Computed values

barium silver scandium oxide Ba₂AgScO₄ in P4/mmm, tetragonal | DFT (r2SCAN) | theoretical density 5.71 g/cm3 | signed distance to the hull of all other phases (positive above) -12 meV atom⁻¹ | cohesive energy 5.51 eV atom⁻¹
chromium rhodium sulfide Cr₃Rh₃S₈ in P-1, triclinic | PBEsol+DMFT at 600 K with a fixed double counting, paramagnetic | band gap of the paramagnetic state from DMFT 0.0 eV | max. local √⟨m_z²⟩ (DMFT) 3.58 μ_B | largest long-lived local moment of the paramagnet along a single axis from dynamical mean-field theory 3.37 μ_B
gallium vanadium oxide GaV₃O₈ in Cm, monoclinic | hybrid DFT (HSE06) | volume per atom 11.3 Å3/atom
theta-TaN | DFT (r2SCAN) | net spin moment 0.00 μB/atom
AgGaGeTe₄ in I-4, tetragonal | derived from the RPA on the volume (on r2SCAN's orbitals) | mass density ρ within the random phase approximation (RPA) 5.88 g/cm3
Hf3Zr2Ni2 in Cmmm, (061) surface, no spin | DFT (r2SCAN) | workfunction 3.92 eV
Cu3Au-type MnNi₃(221) | DFT (r2SCAN) | E_surf 2.42 J m-2
lithium iodide LiI in P6₃mc, hexagonal | the RPA on a second structure type (on r2SCAN's orbitals) | ΔE_RPA (rock salt − this phase) 16 meV atom⁻¹